DFT results

compound; space group; system; functional; remark; result; expt.
Cu2HgSiSTe3; Cm; -; r2SCAN meta-GGA; -; "computed widest gap near the Fermi level 0.239 eV; computed gap between filled and empty levels 0.239 eV"; -
ordered ZrSe1.5Te0.5; Cc, #9; 2D form, 1L; HISS+SOC; -; computed smallest direct gap 0.843 eV; -
TaC; P-62m, #189; -; OFR2; -; density of states within about 0.4 eV of the Fermi level 0.562 states/eV per atom; -
Sc3RuCoAl4; P-6, #174; -; DFT-LDA; -; computed band gap 0.0 eV; -
K2MgZrSe2S2; P2/m, #10; -; PET-MAD-S 1.6 (machine-learned potential); -; formation energy -1.7 eV/atom; -
PdZn7; Fm-3m, #225; neutral O interstitial defect (O_{i}), 32-site supercell; DFT (PBEsol); -; density of states within about 0.4 eV of the Fermi level 0.247 states/eV per atom; -
HgZn3SSe3; P1; neutral S-on-Se antisite (next to 1 Hg and 3 Zn), 32-atom cell; HSE06 hybrid DFT; -; "mean outward shift of the defect site's first shell of neighbours -0.086 Å; largest shift of a host atom 0.096 Å"; -
wurtzite MgTe; -; -; PBE0; -; "computed widest gap near the Fermi level 3.965 eV; computed gap between filled and empty levels 3.965 eV"; band gap = 3.49 eV (β, wurtzite, direct)
SrCaSi4; I-4m2; Zr substituting for Ca, 1 in 5; DFT (PBEsol); -; density of states within about 0.4 eV of the Fermi level 0.308 states/eV per atom; -
ordered Ga0.375Al0.625P; Amm2, #38; neutral vacancy on the P sublattice (V_{P}) (site 6 of 6), vs. pure elements, 32 atoms/cell; r2SCAN meta-GGA; -; formation energy 4.6 eV; -
NbMo3Al2C2; P3m1, #156; -; DFT (PBEsol); -; density of states within about 0.4 eV of the Fermi level 0.511 states/eV per atom; -
hexagonal GeSb4Te7; P-3m1, #164; -; HSE06 hybrid DFT; -; "computed widest gap near the Fermi level 0.542 eV; computed gap between filled and empty levels 0.542 eV"; GeSb4Te7 (amorphous): optical gap = 0.5 eV (film, optical transmission)
Ga9NAs8; P31m, #157; neutral antisite As on the Ga sublattice (As_{Ga}) (site 1 of 4), vs. pure elements, 36 atoms/cell; DFT-LDA; doubtful: it includes the strain energy of another functional's geometry; formation energy 1.5 eV; -
C38-type MnAlGe; -; Fe atom occupying a Ge lattice site (Fe_{Ge}), 1/8 substitution; r2SCAN meta-GGA; doubtful; substitution energy 1.2 eV; -
ordered HfSb0.25As0.5P0.25; P-6m2, #187; Pb atom occupying a Sb lattice site (Pb_{Sb}), 1/4 substitution; r2SCAN meta-GGA; -; "lattice constant a 3.806 Å; lattice constant c 12.98 Å; mean distance from the doped site to its 6 nearest neighbours 2.943 Å; change in volume per atom 0.395 %"; -
SrCuGaN; P4/nmm; (100) surface, 7.5 Å film; r2SCAN+SOC; doubtful: it includes the strain energy of another functional's geometry; surface energy 1.0 J/m2; -